PBEsol on r2SCAN+rVV10 geometries gives a polar Pca2_1 Hf0.5Zr0.5O2(111) slab between the (0001) faces of two ruthenium electrodes shorted together (t_FE = 6 cation layers, ordered cations, hcp-Ru strained to the FE lattice, abrupt monodomain model, P vs. cubic fluorite, 1/2 extra H per outermost cation at the FE/top electrode interface, P_down state) (remark: not checked against measurements; includes any change in the interface's reconstruction) an energy change from the stoichiometric interface (relative to H2 at 0 K, uncorrected) of -0.33 eV per H added.